Computed values

- Mg7Ga4 in P-6m2: r²SCAN Re(ε) at 633 nm -13, optical dielectric constant (imaginary part, 633 nm) 51
- TaRh₂Pt in P4/mmm: r²SCAN Re(ε) at 633 nm 28, optical dielectric constant (imaginary part, 633 nm) 37
- ErReB₄ in Pbam: r²SCAN Re(ε) at 633 nm 7.8, optical dielectric constant (imaginary part, 633 nm) 16
- Nb2MnPd in P4/mmm: r²SCAN Re(ε) at 633 nm -5.9, optical dielectric constant (imaginary part, 633 nm) 31
- GaMo₃Te₃ in P6₃/m: r2SCAN+rVV10 Re(ε) at 633 nm 24, optical dielectric constant (imaginary part, 633 nm) 21
- Ca₂IrZn₇ in P4̄m2: r²SCAN Re(ε) at 633 nm -13, optical dielectric constant (imaginary part, 633 nm) 12
- TiCu₂Zn in Fm3̄m: r²SCAN Re(ε) at 633 nm 1.4, optical dielectric constant (imaginary part, 633 nm) 12
- Ru₂Rh₃Pt₃ in Immm: r²SCAN Re(ε) at 633 nm -30, optical dielectric constant (imaginary part, 633 nm) 31
- CaYAuSe₃ in P2₁/m: r²SCAN Re(ε) at 633 nm 9.1, optical dielectric constant (imaginary part, 633 nm) 2.3
- Pd₅Au₆In in Cmmm: r²SCAN Re(ε) at 633 nm -7.7, optical dielectric constant (imaginary part, 633 nm) 15
- SrRhBi₂ in Immm: r2SCAN+rVV10 Re(ε) at 633 nm 1.8, optical dielectric constant (imaginary part, 633 nm) 15
- Y₃Ni₇B₂ in P6₃/mmc: r²SCAN Re(ε) at 633 nm -4.2, optical dielectric constant (imaginary part, 633 nm) 20